Calculated properties

According to PBEsol, neutral Fe on the Mo site (Fe_Mo) in tetragonal Fe₄Mo (I4/m) (Mo-rich case, periodic cell with 25 atoms) has a defect formation energy of -0.2 eV. At the TM level, La3Al2Tl2Sn2 (Cm) shows a formation energy of -0.5 eV/atom. At the PBEsol level, Se replacing O (Se_O) (site 2 of 2) in a sheet of Cl₂Co₂O₃Te (site fraction 1/12) shows an ionization energy of 6.0 eV. According to r²SCAN, Zn replacing Cu (Zn_Cu) in tetragonal BaCuN (P4₂/mmc) (site fraction 1/8) has a cell parameter a of 3.779 Å, a c lattice constant of 8.260 Å, a doped-site bond distance d_avg, averaged over the 2 nearest neighbours of 1.870 Å and a change in cell volume per atom of 0.884 %.